AlMeCl2 adsorbed on bare W(110), non-dissociative adsorption, θ = 0.88 nm⁻² | vdW-DF2 (remark: at best metastable, as a reacted form is lower in r2SCAN+rVV10) | shortest bond from adsorbate Al to surface W 2.77 Å